Simulation summary

Task: estimate the DFT-r2SCAN result for Hf diffusion along the Σ7 (21-30)[0001] symmetric tilt grain boundary in hcp Ru (remark: this method missed its lab check; may depend on the cell's width).
Answer: migration barrier of the Hf_Ru–V_Ru complex in the [0001] direction 2.61 eV and migration activation energy E_m of interstitial(cy) Hf parallel to [0001] 3.29 eV